{"compound": "Be2Hg8Se6TeS3", "space_group": "No. 5", "method": "PET-OMAD-S (machine-learned potential)", "heat of formation [eV atom⁻¹]": -0.26}
{"compound": "CsFeI4", "space_group": "P1", "method": "PBEsol", "cell parameter a [Å]": 7.158, "b-axis length [Å]": 8.209, "lattice parameter c [Å]": 18.06}